Calculated properties

perovskite superlattice with SrTiO3 and SrHfO3 layered parallel to the (001) plane, alternating 3 and 1 cation planes, zero stress, space group Pc; r2SCAN+rVV10 (remark: not checked against measurements; its symmetry isn't settled); largest deviation of O from its ideal lattice site: 0.54 Å